Simulation summary

We ran DFT (r2SCAN) on MgSe (P42/mnm) (+3.38% shear strain between [001] and [110]) and found that its ΔE vs. the undeformed cell is 1.442 meV per atom and its σ_shear is 0.504 GPa. When wurtzite ZnO (P63mc) (+2% uniaxial strain along [11-20], other dimensions held) is calculated with Tersoff (force field), the ΔE vs. the undeformed cell is 2.693 meV per atom and the uniaxial stress σ (positive in tension) is 3.487 GPa. We ran TM on post-perovskite magnesium metasilicate ([010]–[100] shear strain: +2.25%) and found that its ΔE vs. the undeformed cell is 1.215 meV per atom and its σ_shear is 2.108 GPa. When Ag₂O₄SiZn (No. 7) (+3% equibiaxial strain in (001), other strain components zero) is calculated with DFT (r2SCAN), the ΔE vs. the undeformed cell is 16.04 meV per atom and the mean in-plane normal stress in the tension-positive convention is 6.215 GPa. We ran DFT (PBEsol) on strontium carbonate (No. 160) ((112̄0)-plane biaxial strain: -0.75%) and found that its ΔE vs. the undeformed cell is 0.644 meV per atom and its mean in-plane normal stress in the tension-positive convention is -0.885 GPa. We ran DFT (r2SCAN) on NaAg3ZrSe4 (P-43m) (+2% biaxial strain in the (111) plane) and found that its ΔE vs. the undeformed cell is 2.311 meV per atom and its mean in-plane normal stress in the tension-positive convention is 0.672 GPa. We ran PET-OMAD-S (machine-learned potential) on Al₂B₂GaP₅ (No. 8) (+4.5% strain along the [010] axis, no transverse cell relaxation) and found that its ΔE vs. the undeformed cell is 17.28 meV per atom and its uniaxial stress σ (positive in tension) is 7.263 GPa. When ordered MgS₀.₅Te₀.₅ (No. 156) (ε_[0001] = -2%, uniaxial) is calculated with PET-OMat-S (machine-learned potential), the ΔE vs. the undeformed cell is 1.725 meV per atom and the uniaxial stress σ (positive in tension) is -0.958 GPa. We ran PET-OMAD-S (machine-learned potential) on Ag2CdSiSe3Te (Cm) (+3% biaxial strain in the (100) plane, other dimensions held) and found that its ΔE vs. the undeformed cell is 15.81 meV per atom and its mean in-plane normal stress in the tension-positive convention is 3.024 GPa. When ordered Sn₀.₅Ge₀.₅S₀.₂₅Se₀.₇₅ (No. 160) (+1.5% strain along the [112̄0] axis, no transverse cell relaxation) is calculated with DFT (r2SCAN), the ΔE vs. the undeformed cell is 1.465 meV per atom and the uniaxial stress σ (positive in tension) is 1.205 GPa. When beta-elemental tin (No. 141) (ε_[100] = -1.2%, uniaxial) is calculated with DFT (PBEsol) (remark: doubtful), the ΔE vs. the undeformed cell is -0.901 meV per atom. When Au₂CuNb₃Zn₆ (No. 65) (-3.6% strain along the [010] axis, no transverse cell relaxation) is calculated with vdW-DF2 (remark: doubtful), the ΔE vs. the undeformed cell is 9.331 meV per atom. When Al₃As₂P (No. 156) (+2.4% equibiaxial strain in (0001), other strain components zero) is calculated with DFT (LDA), the ΔE vs. the undeformed cell is 14.54 meV per atom and the mean in-plane normal stress in the tension-positive convention is 4.283 GPa. When Ge₂N₄Si (No. 227) (+3% equibiaxial strain in (111), other strain components zero) is calculated with DFT (r2SCAN), the ΔE vs. the undeformed cell is 35.52 meV per atom and the mean in-plane normal stress in the tension-positive convention is 18.92 GPa. When ordered Cs₀.₂K₀.₄Rb₀.₄F (No. 12) (ε_[001] = -2%, uniaxial) is calculated with r2SCAN+D3(BJ)-ATM, the ΔE vs. the undeformed cell is 0.685 meV per atom and the uniaxial stress σ (positive in tension) is -0.495 GPa. We ran SCAN on Ag₂HfLiNaS₄ (No. 111) ((001)-plane biaxial strain: +2%) and found that its ΔE vs. the undeformed cell is 4.491 meV per atom and its mean in-plane normal stress in the tension-positive convention is 1.512 GPa. We ran MS0 on magnesium carbonate (No. 150) (ε_[0001] = +1%, uniaxial) and found that its ΔE vs. the undeformed cell is 0.335 meV per atom and its uniaxial stress σ (positive in tension) is 1.523 GPa. We ran vdW-DF-C09 on Al₃AsNP (No. 44) (ε_[010] = +0.5%, uniaxial) and found that its ΔE vs. the undeformed cell is 0.177 meV per atom and its uniaxial stress σ (positive in tension) is 0.648 GPa. We ran r2SCAN+D3(BJ) on rock salt indium mononitride ([110]–[001] shear strain: +6.75%) and found that its ΔE vs. the undeformed cell is 24.24 meV per atom and its σ_shear is 9.194 GPa. When ordered Ga₀.₅Al₀.₅BP₂ (No. 38) ((001)-plane biaxial strain: -1%) is calculated with DFT (r2SCAN), the ΔE vs. the undeformed cell is 2.255 meV per atom and the mean in-plane normal stress in the tension-positive convention is -2.336 GPa. We ran DFT (r2SCAN) on cubic perovskite cesium calcium tribromide (No. 221) (ε_[001] = -0.5%, uniaxial) and found that its ΔE vs. the undeformed cell is 0.169 meV per atom and its uniaxial stress σ (positive in tension) is -0.242 GPa. When CdCl₆RhTl (No. 149) ((101̄0)-plane biaxial strain: +1%) is calculated with optB88-vdW, the ΔE vs. the undeformed cell is 0.541 meV per atom and the mean in-plane normal stress in the tension-positive convention is 0.262 GPa. When ordered Sn₀.₂₅Si₀.₂₅Ge₀.₅ (No. 25) (ε_[100] = -2.4%, uniaxial) is calculated with SCAN+rVV10, the ΔE vs. the undeformed cell is 5.362 meV per atom and the uniaxial stress σ (positive in tension) is -2.921 GPa. When 312 MAX phase C₂GeTi₃ (+1.6% equibiaxial strain in (0001), other strain components zero) is calculated with SevenNet-l3i5 (machine-learned potential), the ΔE vs. the undeformed cell is 7.810 meV per atom and the mean in-plane normal stress in the tension-positive convention is 6.079 GPa.